DFT results

r²SCAN gives P substituting for O (site 2 of 3) in Ba2WO3F4 in Cc (1 in 12) a net spin magnetization integrated over the cell of 1 μ_B and a largest on-site spin moment of 0.444 μ_B. r2SCAN+rVV10 gives substitutional Ni on the In site in monoclinic indium germanate (1 in every 6 substituted) a net spin magnetization integrated over the cell of 3 μ_B and a largest on-site spin moment of 2.038 μ_B. rVV10 predicts that substitutional Zr on the In site in β-indium monoselenide (1 in every 16 substituted) (remark: doubtful) has a net spin magnetization integrated over the cell of 0.333 μ_B and a largest on-site spin moment of 0.126 μ_B. r2SCAN+D3(BJ) gives the neutral K vacancy (8-fold site) in K$_{2}$P$_{3}$ in No. 70 (40-atom host supercell) a net spin magnetization integrated over the cell of 1 μ_B and a largest on-site spin moment of 0.064 μ_B. WC predicts that substitutional Ti on the Zr site in AlZrSr$_{2}$O$_{6}$ in No. 225 (1 in every 4 substituted) (remark: doubtful) has a net spin magnetization integrated over the cell of 0.002 μ_B. LDA predicts that substitutional P on the O site (1-fold site) in CrAgO$_{3}$F in No. 12 (1 in every 12 substituted) has a net spin magnetization integrated over the cell of 1 μ_B and a largest on-site spin moment of 0.612 μ_B. r2SCAN+D3(BJ) gives the neutral In vacancy (next to 1 In and 3 Se) in GaIn$_{2}$Se$_{3}$ in No. 12 (36-atom host supercell) a net spin magnetization integrated over the cell of 1 μ_B and a largest on-site spin moment of 0.421 μ_B. EV93 predicts that substitutional Au on the Pd site (site 1 of 2) in TiAl3-type Pd$_{3}$V (1 in every 24 substituted) (remark: doubtful) has a net spin magnetization integrated over the cell of 6.435 μ_B. PBEsol+SOC gives substitutional Br on the O site (site 4 of 4) in VTiO$_{4}$ in No. 11 (1 in every 16 substituted) a net spin magnetization integrated over the cell of 4.999 μ_B, a largest on-site spin moment of 1.390 μ_B and a highest atom-resolved orbital moment m$_{L}$ in absolute value of 0.020 μ_B. HSEsol predicts that the neutral K vacancy in PbCuK$_{2}$N$_{6}$O$_{12}$ in No. 69 (44-atom host supercell) has a net spin magnetization integrated over the cell of 3 μ_B. r2SCAN+D3(BJ) gives substitutional Ge on the As site in In$_{4}$P$_{3}$As in No. 24 (1 in every 4 substituted) (remark: doubtful) a net spin magnetization integrated over the cell of 0.318 μ_B and a largest on-site spin moment of 0.079 μ_B. TASK gives substitutional N on the O site (site 2 of 2) in CuAsO$_{4}$ in No. 15 (N doping level: 3.12%) a net spin magnetization integrated over the cell of 0.999 μ_B and a largest on-site spin moment of 0.793 μ_B.